First-principles data

When NbTiSi<sub>4</sub> (C2/m, #12) (+1.5% biaxial strain in the (001) plane, other dimensions held) is calculated with WC, the average DOS within approximately ±0.4 eV of the Fermi level is 0.427 states/eV per atom.